Computed values

Task: estimate the GW (G0W0@PBE) result for α-lead(II) oxide.
Answer: calculated bandgap energy 1.83 eV
Experimentally, PbO (P4/nmm) has a band gap of 1.92 eV (α-PbO litharge, tetragonal).

Task: estimate the DFT (PBEsol) result for Zr2VRu3Si3 in Amm2 (+2% isotropic strain within the (001) plane).
Answer: magnetic moment 0.14 Bohr magnetons per atom

Task: estimate the r2SCAN meta-GGA result for GaS in P-6m2.
Answer: calculated bandgap energy 1.84 eV
In the lab, GaS (P63/mmc) shows a band gap of 2.5 eV.

Q: What does SevenNet-0 (machine-learned potential) give for RuNi4Si10 in R-3m (remark: without LO-TO splitting)?
A: The highest-frequency Γ mode without LO–TO splitting is 353 cm-1.

Q: What does DFT-LDA give for Mo4SSe3Te4 in P3m1?
A: The calculated bandgap energy is 0.00 eV.

Task: estimate the DFT (PBE) result for ordered LiBr0.75Cl0.25 in Pm-3m (+1.12% shear deformation between [001] and [110]).
Answer: avg. NN distance rNN 2.715 Å, shortest Li–neighbor distance in the first coordination shell 2.715 Å and maximum first-shell bond length around lithium 2.716 Å

Task: estimate the MACE-MPA-0+D3(BJ) (machine-learned potential) result for CuBiAsCl in R3m (external pressure of 1 GPa).
Answer: average volume per atom 25.5 A^3/atom

Task: estimate the DFT (PBE) result for WPb2 in P6422.
Answer: bulk modulus B0 92 GPa

Q: What does DFT (PBEsol) give for MnCoPdNi in Pmmm (+1% biaxial strain in the (001) plane)?
A: The average volume per atom is 12.1 A^3/atom.

Q: What does PET-MAD-S 1.6 (machine-learned potential) give for NaAlSSe in R3m?
A: The lowest zone-center optical phonon frequency (negative if imaginary) is 61.54 cm-1.

Q: What does DFT-LDA give for normal spinel magnesium gallate (+4.5% isotropic strain within the (001) plane)?
A: The calculated Eg^dir is 3.123 eV.

Task: estimate the PBE+U result for Li2MnP2O8 in C2/c.
Answer: magnetic moment 0.23 Bohr magnetons per atom

Q: What does DFT (PBEsol) give for TiW4 in Fmmm?
A: The lattice parameter a is 3.146 Å, the lattice parameter b is 4.478 Å, the lattice parameter c is 22.29 Å, the density ρ is 16.57 g/cc, the avg. NN distance rNN is 2.723 Å and the shortest W–neighbor distance in the first coordination shell is 2.720 Å.

Q: What does r2SCAN meta-GGA give for WGeSi in Ibam (under uniaxial strain of +2.4% in the [010] direction, other dimensions fixed)?
A: The avg. NN distance rNN is 2.616 Å, the shortest Si–neighbor distance in the first coordination shell is 2.615 Å and the maximum first-shell bond length around silicon is 2.781 Å.

Task: estimate the DFT (PBE) result for LaAgV2O6 in P4/mmm (external pressure of 4 GPa).
Answer: ΔV/V -1.991 %

Task: estimate the HSE06@PBE result for ordered Sn0.5Ge0.5Se in Pmn21.
Answer: calculated bandgap energy 0.91 eV